{"compound": "gas-phase dissociative ionization e⁻ + tBuF → CH3CF(CH2)CH3 + H⁺ + 2 e⁻", "system": "parent molecule: tert-butyl fluoride", "method": "ωB97M-V//ωB97X-D3(BJ)", "thermochemical threshold energy at 0 K [eV]": 17.84}
{"compound": "capture of a free electron by vapor-phase Se(SH)2 with dissociation to Se(SH)⁻ + SH", "method": "CCSD(T)//ωB97X-D3(BJ)", "remark": "not checked against measurements", "thermochemical threshold energy at 0 K [eV]": 0.14}
{"compound": "the gas-phase dissociative electron attachment e⁻ + Mo(NH2) → Mo⁻ + NH2", "method": "PBE0-D3(BJ)//ωB97X-D3(BJ)", "remark": "not checked against measurements; a structure keeps a stray imaginary mode", "thermochemical threshold energy at 0 K [eV]": 2.29}
{"compound": "gas-phase electron-impact dissociative ionization e + TeO2 → TeO⁺ + O + 2e", "method": "ωB97M-V//ωB97X-D3(BJ)", "remark": "not checked against measurements", "thermochemical threshold energy at 0 K [eV]": 12.90}
{"compound": "gas-phase dissociative ionization e⁻ + OsCp2 → OsCp + Cp⁺ + 2 e⁻", "method": "PBE0-D3(BJ)//ωB97X-D3(BJ)", "remark": "not checked against measurements; a structure keeps a stray imaginary mode", "thermochemical threshold energy at 0 K [eV]": 14.90}
{"compound": "gas-phase dissociative ionization e⁻ + nPrCHO → CH3CH2CH2CO + H⁺ + 2 e⁻", "system": "parent molecule: butanal", "method": "ωB97M-V//ωB97X-D3(BJ)", "thermochemical threshold energy at 0 K [eV]": 17.20}
{"compound": "gas-phase dissociative electron attachment e⁻ + TaF5(OMe2) → TaF5⁻ + Me2O", "method": "PBE0-D3(BJ)//ωB97X-D3(BJ)", "remark": "not checked against measurements", "thermochemical threshold energy at 0 K [eV]": -0.10}
{"compound": "gas-phase dissociative electron attachment e⁻ + Ge(O)Me2 → GeMe2 + O⁻", "method": "PBE0-D3(BJ)//ωB97X-D3(BJ)", "remark": "not checked against measurements; a structure keeps a stray imaginary mode", "thermochemical threshold energy at 0 K [eV]": 3.32}
{"compound": "fragmentation of gaseous Ti(GeH3)Cl3 into TiCl3 and GeH3⁻ upon electron capture", "method": "ωB97M-V//ωB97X-D3(BJ)", "remark": "not checked against measurements", "thermochemical threshold energy at 0 K [eV]": -0.17}
{"compound": "the gas-phase ion-pair formation e⁻ + POCl3 → PCl3⁺ + O⁻ + e⁻", "method": "ωB97M-V//ωB97X-D3(BJ)", "remark": "not checked against measurements", "thermochemical threshold energy at 0 K [eV]": 13.49}
{"compound": "gas-phase dissociative electron attachment e⁻ + GeCl2(PMe3) → GeCl(PMe3) + Cl⁻", "method": "r2SCAN-D4//ωB97X-D3(BJ)", "remark": "not checked against measurements", "thermochemical threshold energy at 0 K [eV]": 0.38}
{"compound": "the gas-phase dissociative ionization e⁻ + IrCl2Br2 → IrCl2Br⁺ + Br + 2 e⁻", "method": "ωB97M-V//ωB97X-D3(BJ)", "remark": "not checked against measurements; a ground state's spin is unsure", "thermochemical threshold energy at 0 K [eV]": 11.18}
{"compound": "gas-phase dissociative electron attachment e⁻ + WMe4 → WMe3 + CH3⁻", "method": "B2GP-PLYP-D3(BJ)//ωB97X-D3(BJ)", "remark": "not checked against measurements", "thermochemical threshold energy at 0 K [eV]": 3.05}
{"compound": "gas-phase dissociative ionization e⁻ + Rh(allyl)2 → Rh(allyl)⁺ + allyl + 2 e⁻", "method": "r2SCAN-D4//ωB97X-D3(BJ)", "remark": "not checked against measurements", "thermochemical threshold energy at 0 K [eV]": 9.57}
{"compound": "gas-phase dissociative ionization e⁻ + phenol → C6H5O (SMILES Oc1[c]cccc1) + H⁺ + 2 e⁻", "method": "r2SCAN-D4//ωB97X-D3(BJ)", "thermochemical threshold energy at 0 K [eV]": 18.18}
{"compound": "the gas-phase dissociative ionization e⁻ + Hf(NHMe)4 → Hf(NHMe)3⁺ + NHMe + 2 e⁻", "method": "ωB97M-V//ωB97X-D3(BJ)", "remark": "not checked against measurements", "thermochemical threshold energy at 0 K [eV]": 9.73}
{"compound": "the gas-phase dissociative ionization e⁻ + ZnHCl → ZnH + Cl⁺ + 2 e⁻", "method": "CCSD(T)//ωB97X-D3(BJ)", "remark": "not checked against measurements", "thermochemical threshold energy at 0 K [eV]": 17.61}
{"compound": "gas-phase dissociative electron attachment e⁻ + SnMe3(SMe) → SnMe3 + SMe⁻", "method": "r2SCAN-D4//ωB97X-D3(BJ)", "remark": "not checked against measurements", "thermochemical threshold energy at 0 K [eV]": 1.23}
{"compound": "the gas-phase dissociative ionization e⁻ + TaF3(NH2) → TaF2(NH2)⁺ + F + 2 e⁻", "method": "PBE0-D3(BJ)//ωB97X-D3(BJ)", "remark": "not checked against measurements", "thermochemical threshold energy at 0 K [eV]": 12.80}
{"compound": "fragmentation of gaseous RuH2(PF3)3 into RuH2(PF3)2 and PF3⁻ upon electron capture", "method": "ωB97M-V//ωB97X-D3(BJ)", "remark": "not checked against measurements", "thermochemical threshold energy at 0 K [eV]": 2.09}
{"compound": "I⁻ production by DEA to gas-phase PbI3 with PbI2 as the neutral fragment", "method": "CCSD(T)//ωB97X-D3(BJ)", "remark": "not checked against measurements", "thermochemical threshold energy at 0 K [eV]": -2.44}
{"compound": "gas-phase ion-pair formation e⁻ + BMeI → BI⁻ + CH3⁺ + e⁻", "method": "PBE0-D3(BJ)//ωB97X-D3(BJ)", "remark": "not checked against measurements", "thermochemical threshold energy at 0 K [eV]": 12.50}
{"compound": "formation of the CH3⁺/Br⁻ ion pair in electron collisions with free CH3Br molecules", "method": "CCSD(T)//ωB97X-D3(BJ)", "remark": "not checked against measurements", "thermochemical threshold energy at 0 K [eV]": 9.45}
{"compound": "the gas-phase ion-pair formation e⁻ + WF(NH2) → W(NH2)⁺ + F⁻ + e⁻", "method": "B2GP-PLYP-D3(BJ)//ωB97X-D3(BJ)", "remark": "not checked against measurements; a ground state's spin is unsure", "thermochemical threshold energy at 0 K [eV]": 9.60}
{"compound": "gas-phase dissociative electron attachment e⁻ + SnCl2(NMe2) → SnCl(NMe2)⁻ + Cl", "method": "PBE0-D3(BJ)//ωB97X-D3(BJ)", "remark": "not checked against measurements", "thermochemical threshold energy at 0 K [eV]": 1.42}
{"compound": "the gas-phase dissociative electron attachment e⁻ + AlEtCl → AlCl⁻ + C2H5", "method": "PBE0-D3(BJ)//ωB97X-D3(BJ)", "remark": "not checked against measurements", "thermochemical threshold energy at 0 K [eV]": 1.05}
{"compound": "dissociative ionization of gaseous GaH2I into GaHI + H⁺ + 2 e⁻ by electron impact", "method": "r2SCAN-D4//ωB97X-D3(BJ)", "remark": "not checked against measurements", "thermochemical threshold energy at 0 K [eV]": 16.73}
{"compound": "the gas-phase dissociative ionization e⁻ + BF(NH2) → B(NH2)⁺ + F + 2 e⁻", "method": "ωB97M-V//ωB97X-D3(BJ)", "remark": "not checked against measurements", "thermochemical threshold energy at 0 K [eV]": 14.49}
{"compound": "the gas-phase dissociative electron attachment e⁻ + GeMe3(OSiMe3) → GeMe3 + OSiMe3⁻", "method": "PBE0-D3(BJ)//ωB97X-D3(BJ)", "remark": "not checked against measurements", "thermochemical threshold energy at 0 K [eV]": 1.87}
{"compound": "dissociative ionization of gaseous PHF into PH + F⁺ + 2 e⁻ by electron impact", "method": "PBE0-D3(BJ)//ωB97X-D3(BJ)", "remark": "not checked against measurements", "thermochemical threshold energy at 0 K [eV]": 22.04}
{"compound": "gas-phase ion-pair formation e⁻ + Ru(NMe2)2 → Ru(NMe2)⁺ + NMe2⁻ + e⁻", "method": "B2GP-PLYP-D3(BJ)//ωB97X-D3(BJ)", "remark": "not checked against measurements; a ground state's spin is unsure", "thermochemical threshold energy at 0 K [eV]": 9.34}
{"compound": "gas-phase dissociative electron attachment e⁻ + tBu-amd → CH3C(N)NC(CH3)3 + tBu⁻", "system": "parent molecule: the neutral radical of the N,N'-di-tert-butylacetamidinato ligand", "method": "B2GP-PLYP-D3(BJ)//ωB97X-D3(BJ)", "remark": "not checked against measurements", "thermochemical threshold energy at 0 K [eV]": 2.93}